DFT results

We ran HISS+SOC on the (11-20) surface of InGa3P3Sb (space group P3m1) (4.0 Å film) (remark: doubtful: it includes the strain energy of another functional's geometry) and found that its surface energy per unit area is 0.49 J/m2.